Simulation summary

Compound & System & Method & Remark & Result \\
\hline
polar orthorhombic (Pca21) ZrO2 with V on 12.5% of the cation sites and compensating vacancies on 3.12% of the cation sites & stress-free, one quasi-random Zr27V4O64 cell, lowest unconstrained path found for polarization reversal in 32 formula units & r2SCAN+rVV10 & not checked against measurements & switching barrier 27.4 meV per formula unit \\
polar orthorhombic (Pca21) HfO2 & (111) film at -3% biaxial strain, uniform polarization reversal through the tetragonal structure & r2SCAN+rVV10 & not checked against measurements; the tetragonal structure is distorted & switching barrier 49.3 meV per formula unit; spontaneous polarization (half the charge switched along c) 60.0 μC/cm²; spontaneous polarization (normal to the film) 36.2 μC/cm² \\
HfO$_{2}$:(Al,F) in the polar Pca2₁ phase, 3.12% cation-site Al and 1.56% anion-site F & all stresses relaxed to zero, one SQS model Hf$_{31}$AlO$_{63}$F, homogeneous (not domain-wall) switching with polar and spacer layers swapped & GGA-PBEsol & not checked against measurements & switching barrier 76.5 meV per formula unit; energy of the reversed state relative to the start, with the dopants left in place 14.7 meV per formula unit; spontaneous polarization (half the charge switched along c) 50.6 μC/cm² \\
polar orthorhombic (Pca21) Hf0.5Zr0.5O2 with Ce on 6.25% of the cation sites & (001) film at -2% biaxial strain, one quasi-random Hf15Zr15Ce2O64 cell, uniform polarization reversal with the polar and spacer layers swapping roles & r2SCAN+rVV10 & not checked against measurements & switching barrier 52.1 meV per formula unit; energy of the reversed state relative to the start, with the dopants left in place -0.6 meV per formula unit; spontaneous polarization (half the charge switched along c) 57.4 μC/cm² \\
Zn-Mo co-doped wurtzite GaN with 6.25% Zn and 2.08% Mo on the cation sites & fully relaxed, one Ga$_{44}$Zn$_{3}$MoN$_{48}$ SQS, uniform switching through the layered hexagonal (P6_3/mmc) structure & DFT-LDA & not checked against measurements & switching barrier 423.3 meV per formula unit; energy of the reversed state relative to the start, with the dopants left in place -3.5 meV per formula unit; spontaneous polarization (half the charge switched along c) 135.7 μC/cm² \\
wurtzite Ga0.75Sc0.25N with Lu on 8.33% of the cation sites & stress-free, one quasi-random Ga32Sc12Lu4N48 cell, lowest unconstrained path found for polarization reversal in 48 formula units & DFT-LDA & not checked against measurements & switching barrier 80.9 meV per formula unit \\
Pca2₁ HfO$_{2}$ with 3.12% Te on the cation sites & σ = 0, Hf$_{31}$TeO$_{64}$ SQS (one configuration), lowest path found for P reversal of 32 f.u., no constraint on the path & GGA-PBEsol & not checked against measurements & switching barrier 62.5 meV per formula unit \\
Dy-substituted wurtzite AlN (8.33% cation-site substitution) & σ = 0, Al$_{44}$Dy$_{4}$N$_{48}$ SQS (one configuration), lowest path found for P reversal of 48 f.u., no constraint on the path & GGA-PBEsol & not checked against measurements & switching barrier 71.8 meV per formula unit \\